LiRhS2 (space group P-3m1), (10-10) surface, 12.4 Å film
functional: r2SCAN
conduction band minimum below the vacuum level: 5.07 eV